Simulation summary

When AlCdCuTe3 [Cm] is calculated with r2SCAN+rVV10 and r2SCAN, the main Raman peak position is 145 cm^-1, the percent of the area under the Raman spectrum due to the strongest band is 33, the Raman efficiency (strongest line) is 2100 ×10⁻⁹ per cm per sr, the sum of the scattering efficiencies of all Raman lines is 6500 ×10⁻⁹ per cm per sr and the average ion-clamped dielectric constant is 8.42.

We ran DFT-r2SCAN on NiZr2P [P21/m] and found that its rms vibrational amplitude of Zr in the a direction at 298 K is 0.062 angstrom, its rms displacement u_rms of Zr along [010] at T = 298 K is 0.066 angstrom, its root mean square atomic displacement (Zr, ∥ c, 298 K) is 0.064 angstrom, its rms vibrational amplitude of Ni in the a direction at 298 K is 0.072 angstrom, its rms displacement u_rms of Ni along [010] at T = 298 K is 0.066 angstrom and its root mean square atomic displacement (Ni, ∥ c, 298 K) is 0.075 angstrom.

When ZnMg2Te3 [Cc] is calculated with r2SCAN+rVV10, the formation energy is -0.85 eV per atom.

We ran HSE06 with spin–orbit coupling on hole-type charge carriers in In4CuAg3Te8 [P-4] and found that its peak relaxation-time-normalized power factor at 300 K is 5.3 ×10¹⁰ W/(m K² s), its peak relaxation-time-normalized power factor at 600 K is 14 ×10¹⁰ W/(m K² s) and its peak relaxation-time-normalized power factor at 900 K is 23 ×10¹⁰ W/(m K² s).

When Zn3Ru2La2 [C2/m] is calculated with DFT-r2SCAN, the T_c (μ* = 0.10) is 3.5 K and the T_c (μ* = 0.16) is 1.8 K.

When hole-type charge carriers in pyrite-type CdO2 is calculated with r2SCAN with spin–orbit coupling, the (PF/τ)_max (300 K, abs(S) ≥ 100 μV/K) is 17 ×10¹⁰ W/(m K² s).

We ran DFT-r2SCAN on TiHf2Sr3O9 [P-3m1] (remark: has imaginary modes) and found that its largest imaginary phonon frequency is -148 cm^-1, its high-frequency edge of the phonon DOS is 873 cm^-1 and its maximum longitudinal phonon frequency at the Gamma point is 866 cm^-1.

We ran DFT-r2SCAN on alpha-Li3BN2 and found that its Froehlich coupling parameter of the electron polaron is 2.70, its e⁻ polaron binding energy is 163 meV, its polaron mass for electrons is 1.2 m_0, its Fröhlich coupling constant α for holes is 4.81, its binding energy E_pol of a hole polaron is 298 meV and its effective longitudinal optical phonon frequency is 58 meV.